First-principles data

Task: estimate the HSEsol result for CaCd3O4 (space group Pmmm) (remark: doubtful).
Answer: hole mass (harmonic mean over directions) 0.698 m_e

Q: What does r2SCAN give for Rb4PdPtSe4 (space group C2/m) (remark: doubtful)?
A: The hole mass (harmonic mean over directions) is 1.569 m_e.

Q: What does r2SCAN give for MgIn2GeN4 (space group I-42m)?
A: The hole mass (harmonic mean over directions) is 0.338 m_e.

Q: What does LDA give for ordered Mg0.5Hg0.25Zn0.25Te0.75Se0.25 (space group Pm)?
A: The hole mass (harmonic mean over directions) is 0.535 m_e, the shear modulus (Hill average) is 15.68 GPa, the Young's modulus (Hill average) is 42.29 GPa, the highest zone-centre vibration of the computed cell is 274.6 cm⁻¹, the energy of mixing from Mg2HgZnTe4 and Mg2HgZnSe4 in the Pmm2 structure is 8.010 meV/atom and the Poisson's ratio (Hill average) is 0.348.

Q: What does r2SCAN give for ordered Na1.75Li0.25Te (space group P-43m)?
A: The hole mass (harmonic mean over directions) is 0.722 m_e and the energy of mixing from Li2Te and Na2Te in the Fm-3m structure is 15.22 meV/atom.

Q: What does TASK give for BaZnAsH (space group P4/nmm)?
A: The hole mass (harmonic mean over directions) is 0.523 m_e.

Task: estimate the LDA result for AlInSi2O7 (space group C2) (remark: doubtful).
Answer: hole mass (harmonic mean over directions) 2.253 m_e

Task: estimate the PBEsol result for Sr2GeSe3 (space group P-3m1).
Answer: hole mass (harmonic mean over directions) 0.887 m_e, shear modulus (Hill average) 30.79 GPa, Young's modulus (Hill average) 76.86 GPa, elastic constant C11 88.06 GPa and elastic constant C12 24.40 GPa

Task: estimate the optB88-vdW result for Li2TeI6 (space group P-31m).
Answer: hole mass (harmonic mean over directions) 0.967 m_e

Q: What does revTPSS give for Sr2CaSSe2 (space group C2/c)?
A: The hole mass (harmonic mean over directions) is 0.497 m_e.

Q: What does r2SCAN give for LiCuGa2SeS3 (space group P1)?
A: The hole mass (harmonic mean over directions) is 0.662 m_e, the highest zone-centre vibration of the computed cell is 402.3 cm⁻¹ and the energy of mixing from LiCuGa2Se4 and LiCuGa2S4 in the I-4 structure is 4.092 meV/atom.

Q: What does r²SCAN+SOC give for ordered Sc0.6In0.2Ga0.2N (space group Imm2) (remark: doubtful)?
A: The hole mass (harmonic mean over directions) is 0.468 m_e.

Q: What does WC give for ordered Ca2PCl0.5Br0.5 (space group P2/m)?
A: The hole mass (harmonic mean over directions) is 0.699 m_e.

Q: What does HISS give for Cu2HgSnTeSe3 (space group Cm)?
A: The hole mass (harmonic mean over directions) is 0.205 m_e and the energy of mixing from Cu2HgSnTe4 and Cu2HgSnSe4 in the I-42m structure is 9.698 meV/atom.

Q: What does vdW-DF2 give for Be2Zn3CdSe2Te4 (space group C2)?
A: The hole mass (harmonic mean over directions) is 0.184 m_e.

Task: estimate the r2SCAN result for Hf2TiRu3Fe3Si3 (space group Imm2).
Answer: hole mass (harmonic mean over directions) 0.278 m_e

Q: What does r2SCAN give for LiSr2NTe (space group P4/mmm) (remark: doubtful)?
A: The hole mass (harmonic mean over directions) is 0.879 m_e.

Q: What does GLLB-SC give for MgZn2Se3 (space group I-4m2)?
A: The hole mass (harmonic mean over directions) is 0.382 m_e.

Task: estimate the TM result for LiIrAs2O6 (space group R3) (remark: doubtful: it relaxed to a cell whose proportions differ from the given one's by over 8%).
Answer: hole mass (harmonic mean over directions) 3.225 m_e

Q: What does r2SCAN give for CsLiS (space group P4/nmm) (remark: doubtful)?
A: The hole mass (harmonic mean over directions) is 1.320 m_e.

Task: estimate the GFN1-xTB (tight binding) result for GaB3N2P2 (space group Imm2) (remark: doubtful).
Answer: hole mass (harmonic mean over directions) 0.833 m_e

Task: estimate the r2SCAN result for CaB2S4 (space group Cccm) (remark: doubtful).
Answer: hole mass (harmonic mean over directions) 0.639 m_e

Task: estimate the r²SCAN+D3(BJ) result for MgAg2SnS4 (space group I-4).
Answer: hole mass (harmonic mean over directions) 0.574 m_e

Task: estimate the LMBJ result for ordered BaSe0.2S0.6Te0.2 (space group Cm) (remark: doubtful).
Answer: hole mass (harmonic mean over directions) 0.749 m_e

Task: estimate the r2SCAN result for BiCuHfS4 (space group Imma).
Answer: hole mass (harmonic mean over directions) 0.626 m_e

Task: estimate the BLYP+U result for ZnAl2HfN4 (space group I-42m).
Answer: hole mass (harmonic mean over directions) 2.034 m_e

Q: What does PBEsol give for ScGa2N3 (space group Imm2) (remark: doubtful)?
A: The hole mass (harmonic mean over directions) is 1.958 m_e.

Task: estimate the TASK result for Ti3Pt3GeSi2 (space group Imm2).
Answer: hole mass (harmonic mean over directions) 0.625 m_e

Task: estimate the TASK result for ZnPb2S3 (space group Immm) (remark: doubtful).
Answer: hole mass (harmonic mean over directions) 0.315 m_e

Task: estimate the PBEsol+U result for SrMg2Hf2O7 (space group I4/mmm).
Answer: hole mass (harmonic mean over directions) 1.589 m_e

Q: What does r2SCAN give for BaSb2B2O7 (space group R32)?
A: The hole mass (harmonic mean over directions) is 1.143 m_e.

Task: estimate the PBEsol result for HgMg3STe3 (space group P3m1).
Answer: hole mass (harmonic mean over directions) 0.206 m_e, shear modulus (Hill average) 12.32 GPa, Young's modulus (Hill average) 33.54 GPa, elastic constant C11 58.35 GPa and elastic constant C12 33.66 GPa